Computed values

| crystal | symmetry | case | functional | remark | result |
|---|---|---|---|---|---|
| cubic AgInSn (110) surface | F-43m | 11.7 Å thick film | DFT-r2SCAN | - | electronic density of states near the Fermi level (within about 0.2 eV) 0.473 states/eV per atom |
| tetragonal MoRh4Pt4 | I4/mmm | - | SOGGA | - | electronic density of states near the Fermi level (within about 0.2 eV) 0.988 states/eV per atom |
| rhombohedral MgZr2N (11-20) surface | R3m | 4.9 Å thick film | DFT-HSE06 | - | electronic density of states near the Fermi level (within about 0.2 eV) 0.760 states/eV per atom |
| orthorhombic NiCu5Al6 (010) surface | Cmmm | 18.5 Å thick film | DFT-HSE06 | - | electronic density of states near the Fermi level (within about 0.2 eV) 0.160 states/eV per atom |
| VMoN2 | P-6m2 | (11-20) surface, 4.2 Å film | HSE12s | - | electronic density of states near the Fermi level (within about 0.2 eV) 0.452 states/eV per atom |
| VAu8 | I4/mmm | - | DFT-PBEsol | not the ground state | electronic density of states near the Fermi level (within about 0.2 eV) 0.777 states/eV per atom; spin polarization near E_F 41.50 %; polycrystalline shear modulus in the Voigt-Reuss-Hill approximation 21.20 GPa; Young's modulus (Voigt–Reuss–Hill average) 61.06 GPa; single-crystal elastic constant C11 193.2 GPa; single-crystal elastic constant C12 147.5 GPa |
| trigonal ZrCo2P2 | P-3m1 | - | DFT-HSE06 | - | electronic density of states near the Fermi level (within about 0.2 eV) 0.562 states/eV per atom |
| monoclinic AgAl (100) surface | C2/m | 12.2 Å thick film | HSEsol | - | electronic density of states near the Fermi level (within about 0.2 eV) 0.312 states/eV per atom |
| rhombohedral WRuNiSi3 (11-20) surface | R3m | 5.8 Å thick film | DFT-r2SCAN | - | electronic density of states near the Fermi level (within about 0.2 eV) 0.595 states/eV per atom |
| tetragonal MoCoNi2 | I4/mmm | - | DFT-HSE06 | - | electronic density of states near the Fermi level (within about 0.2 eV) 0.527 states/eV per atom; Fermi velocity averaged over the Fermi surface 4.327 10⁵ m/s |
| tetragonal SrMgPd2Ga (100) surface | I-4m2 | 8.4 Å thick film | DFT-PBEsol | doubtful | electronic density of states near the Fermi level (within about 0.2 eV) 0.513 states/eV per atom |
| tetragonal Ru2IrSi3 | P4/mmm | - | HSEsol | - | electronic density of states near the Fermi level (within about 0.2 eV) 0.311 states/eV per atom |
| MgHf5N6 | C2/m | (010) surface, 9.5 Å film | DFT-r2SCAN | - | electronic density of states near the Fermi level (within about 0.2 eV) 0.393 states/eV per atom |
| tetragonal YZnGa3 (100) surface | I4mm | 12.5 Å thick film | r2SCAN+SOC | - | electronic density of states near the Fermi level (within about 0.2 eV) 0.253 states/eV per atom |
| orthorhombic CaPtGa2 (010) surface | Cmcm | 5.0 Å thick film | WC | doubtful | electronic density of states near the Fermi level (within about 0.2 eV) 0.769 states/eV per atom |
| hexagonal Au3Zn (11-20) surface | P-6m2 | 5.8 Å thick film | DFT-PBEsol | doubtful | electronic density of states near the Fermi level (within about 0.2 eV) 0.442 states/eV per atom |
| tetragonal TiMoN (110) surface | I4_1md | 5.9 Å thick film | DFT (LDA) | - | electronic density of states near the Fermi level (within about 0.2 eV) 0.984 states/eV per atom |
| L12 TaRh3 | Pm-3m | - | WC+SOC | - | electronic density of states near the Fermi level (within about 0.2 eV) 0.539 states/eV per atom; Fermi velocity averaged over the Fermi surface 5.210 10⁵ m/s |
| cubic TiTaW2 | F-43m | - | r2SCAN+SOC | - | electronic density of states near the Fermi level (within about 0.2 eV) 1.104 states/eV per atom; Fermi velocity averaged over the Fermi surface 5.072 10⁵ m/s |
| tetragonal Pd4Ag3 (001) surface | I4/mmm | 14.0 Å thick film | DFT-HSE06 | - | electronic density of states near the Fermi level (within about 0.2 eV) 0.390 states/eV per atom |
| cubic HfIrCuAl (110) surface | F-43m | 6.6 Å thick film | vdW-DF-cx | doubtful | electronic density of states near the Fermi level (within about 0.2 eV) 0.566 states/eV per atom |
| Ti2VSi2Ge | Cmmm | (010) surface, 10.7 Å film | DFT-HSE06 | - | electronic density of states near the Fermi level (within about 0.2 eV) 0.339 states/eV per atom |
| AuBi2As | - | slab model of the (11-20) surface, ≈10-Å-thick layer, indices in the ordered crystal's lattice basis | v2-sregTM | doubtful | electronic density of states near the Fermi level (within about 0.2 eV) 0.420 states/eV per atom |
| orthorhombic BaSi | Pnma | - | vdW-DF-cx | - | electronic density of states near the Fermi level (within about 0.2 eV) 0.295 states/eV per atom |